Simulation summary

Calculations on Y2NiPt (Pmn21) with r2SCAN meta-GGA yield an electric field gradient V_zz at Pt of -17.2 ×10²¹ V/m² and a η_Q(Pt) of 0.99.
With r2SCAN with HSE06 band edges, we obtain for magnesium on the copper site (Mg_Cu) in Cu3VTe3S (R3m) (remark: further charges may be stable) a number of unpaired spins in charge state -1 of 2.